Computed values

Calculations on the reaction CH2ClCH2Cl(g) → 2 CH2Cl(g) (parent molecule: 1,2-dichloroethane) with PBE0-D3(BJ)//ωB97X-D3(BJ) (remark: not checked against measurements) yield a BDE at 0 K of 3.53 eV. Calculations on the vapor-phase elimination of atomic F from BaF2 to give BaF with r2SCAN-D4//ωB97X-D3(BJ) (remark: not checked against measurements) yield a BDE at 0 K of 6.07 eV. With ωB97M-V//ωB97X-D3(BJ), we obtain for the vapor-phase elimination of atomic Cl from BCl3(NH3) to give BCl2(NH3) (remark: not checked against measurements) a BDE at 0 K of 5.09 eV. With PBE0-D3(BJ)//ωB97X-D3(BJ), we obtain for the vapor-phase elimination of atomic O from ReOF2 to give ReF2 (remark: not checked against measurements) a BDE at 0 K of 6.56 eV.